DFT results

hexagonal TaNb2N3 (No. 187), Cu as a dilute alloying solute
functional: PBEsol
ΔH_sol(Cu): 2.29 eV
solution energy of Cu referenced to its chemical potential at saturation: 2.29 eV
Cu-induced volume change per dopant atom: -2.1 Å^3
heat of solution at saturation minus that from the element: 0.00 eV

monoclinic Ta2W5 (No. 12), Cu as a dilute alloying solute
functional: r²SCAN
ΔH_sol(Cu): 1.90 eV
solution energy of Cu referenced to its chemical potential at saturation: 1.90 eV
Cu-induced volume change per dopant atom: -2.4 Å^3
heat of solution at saturation minus that from the element: 0.00 eV

orthorhombic TaW2 (No. 63), Cu as a dilute alloying solute
functional: r²SCAN
ΔH_sol(Cu): 1.77 eV
solution energy of Cu referenced to its chemical potential at saturation: 1.77 eV
Cu-induced volume change per dopant atom: -4.0 Å^3
heat of solution at saturation minus that from the element: 0.00 eV

rhombohedral TiNbC2 (No. 166), Cu as a dilute alloying solute
functional: r²SCAN
ΔH_sol(Cu): 2.68 eV
solution energy of Cu referenced to its chemical potential at saturation: 2.68 eV
Cu-induced volume change per dopant atom: 8.4 Å^3
heat of solution at saturation minus that from the element: 0.00 eV

Nb4SiC2 (Cmcm), dilute Cu solute
functional: r²SCAN
ΔH_sol(Cu): -0.21 eV
solution energy of Cu referenced to its chemical potential at saturation: -0.19 eV
Cu-induced volume change per dopant atom: -0.3 Å^3
heat of solution at saturation minus that from the element: 0.02 eV

TaWCN (Pmm2), dilute Cu solute
functional: r²SCAN
ΔH_sol(Cu): 2.98 eV
solution energy of Cu referenced to its chemical potential at saturation: 2.98 eV
Cu-induced volume change per dopant atom: -1.8 Å^3
heat of solution at saturation minus that from the element: 0.00 eV

VFeB6 (Pmn21), dilute Cu solute
functional: r²SCAN
ΔH_sol(Cu): 1.26 eV
solution energy of Cu referenced to its chemical potential at saturation: 1.26 eV
Cu-induced volume change per dopant atom: 1.5 Å^3
heat of solution at saturation minus that from the element: 0.00 eV

tetragonal Nb4N5 (No. 87), Cu as a dilute alloying solute
functional: r²SCAN
ΔH_sol(Cu): 1.28 eV
solution energy of Cu referenced to its chemical potential at saturation: 1.28 eV
Cu-induced volume change per dopant atom: 0.5 Å^3
heat of solution at saturation minus that from the element: 0.00 eV

AlB2-type TiB2 (P6/mmm), dilute Cu solute
functional: PBEsol
ΔH_sol(Cu): 1.92 eV
solution energy of Cu referenced to its chemical potential at saturation: 1.92 eV
Cu-induced volume change per dopant atom: 0.3 Å^3
heat of solution at saturation minus that from the element: 0.00 eV

Ti2TaB6 (P6/mmm), dilute Cu solute
functional: r²SCAN
ΔH_sol(Cu): 1.29 eV
solution energy of Cu referenced to its chemical potential at saturation: 1.29 eV
Cu-induced volume change per dopant atom: -1.5 Å^3
heat of solution at saturation minus that from the element: 0.00 eV

tetragonal HfZr4N4 (No. 87), Cu as a dilute alloying solute
functional: r²SCAN
ΔH_sol(Cu): 2.26 eV
solution energy of Cu referenced to its chemical potential at saturation: 2.67 eV
Cu-induced volume change per dopant atom: 12.2 Å^3
heat of solution at saturation minus that from the element: 0.41 eV

D03-ordered Fe3Co, Cu as a dilute alloying solute
functional: r²SCAN
ΔH_sol(Cu): 0.50 eV
solution energy of Cu referenced to its chemical potential at saturation: 0.50 eV
Cu-induced volume change per dopant atom: 0.7 Å^3
heat of solution at saturation minus that from the element: 0.00 eV

Ti3VC3N (Pmmm), dilute Cu solute
functional: r²SCAN
ΔH_sol(Cu): 2.93 eV
solution energy of Cu referenced to its chemical potential at saturation: 2.93 eV
Cu-induced volume change per dopant atom: 9.0 Å^3
heat of solution at saturation minus that from the element: 0.00 eV

orthorhombic Ti3NbC4 (No. 65), Cu as a dilute alloying solute
functional: r²SCAN
ΔH_sol(Cu): 2.38 eV
solution energy of Cu referenced to its chemical potential at saturation: 2.38 eV
Cu-induced volume change per dopant atom: 8.7 Å^3
heat of solution at saturation minus that from the element: 0.00 eV

cubic Hf4C3N (No. 221), Cu as a dilute alloying solute
functional: r²SCAN
ΔH_sol(Cu): 2.05 eV
solution energy of Cu referenced to its chemical potential at saturation: 2.17 eV
Cu-induced volume change per dopant atom: 8.8 Å^3
heat of solution at saturation minus that from the element: 0.13 eV

rhombohedral MgTi3C2N2 (No. 166), Cu as a dilute alloying solute
functional: r²SCAN
ΔH_sol(Cu): 2.86 eV
solution energy of Cu referenced to its chemical potential at saturation: 2.97 eV
Cu-induced volume change per dopant atom: 9.7 Å^3
heat of solution at saturation minus that from the element: 0.11 eV

rhombohedral ScZr2NbC2N2 (No. 166), Cu as a dilute alloying solute
functional: r²SCAN
ΔH_sol(Cu): 2.39 eV
solution energy of Cu referenced to its chemical potential at saturation: 2.39 eV
Cu-induced volume change per dopant atom: 0.1 Å^3
heat of solution at saturation minus that from the element: 0.00 eV

Fe3Co4Zn (P4/mmm), dilute Cu solute
functional: r²SCAN
ΔH_sol(Cu): 0.33 eV
solution energy of Cu referenced to its chemical potential at saturation: 0.48 eV
Cu-induced volume change per dopant atom: 2.2 Å^3
heat of solution at saturation minus that from the element: 0.15 eV

beta-Mn-type Mo3Re2C, Cu as a dilute alloying solute
functional: r²SCAN
ΔH_sol(Cu): 0.21 eV
solution energy of Cu referenced to its chemical potential at saturation: 0.21 eV
Cu-induced volume change per dopant atom: -3.3 Å^3
heat of solution at saturation minus that from the element: 0.00 eV

ScZrW3C5 (Pmn21), dilute Cu solute
functional: r²SCAN
ΔH_sol(Cu): 3.12 eV
solution energy of Cu referenced to its chemical potential at saturation: 3.12 eV
Cu-induced volume change per dopant atom: 8.4 Å^3
heat of solution at saturation minus that from the element: 0.00 eV

HfWSi (Pnma), dilute Cu solute
functional: r²SCAN
ΔH_sol(Cu): 0.06 eV
solution energy of Cu referenced to its chemical potential at saturation: 0.17 eV
Cu-induced volume change per dopant atom: 0.5 Å^3
heat of solution at saturation minus that from the element: 0.11 eV

monoclinic Hf4CN2 (No. 12), Cu as a dilute alloying solute
functional: r²SCAN
ΔH_sol(Cu): 1.67 eV
solution energy of Cu referenced to its chemical potential at saturation: 2.20 eV
Cu-induced volume change per dopant atom: 10.7 Å^3
heat of solution at saturation minus that from the element: 0.54 eV

hexagonal Ta3Cr2Si3B (No. 193), Cu as a dilute alloying solute
functional: r²SCAN
ΔH_sol(Cu): 0.46 eV
solution energy of Cu referenced to its chemical potential at saturation: 0.53 eV
Cu-induced volume change per dopant atom: 1.0 Å^3
heat of solution at saturation minus that from the element: 0.07 eV

hexagonal Zr2Mo3C5 (No. 187), Cu as a dilute alloying solute
functional: LDA
ΔH_sol(Cu): 2.70 eV
solution energy of Cu referenced to its chemical potential at saturation: 2.70 eV
Cu-induced volume change per dopant atom: 8.5 Å^3
heat of solution at saturation minus that from the element: 0.00 eV